With r2SCAN, we obtain for ZrFe5 (F-43m) a calculated bandgap of 0.00 eV.